DFT results

Compound  Space group  Case  Theory  Average outward movement of the atoms coordinating the defect site [Å]  Largest displacement magnitude among host-lattice atoms [Å]
gadolinium aluminate  No. 74  neutral vacancy on the Gd sublattice (VGd), simulation box of 40 atoms  PBEsol  0.173  0.175
SnSi₃C  No. 160  neutral vacancy on the Si sublattice (VSi) (site 1 of 6), simulation box of 40 atoms  r²SCAN  0.260  0.440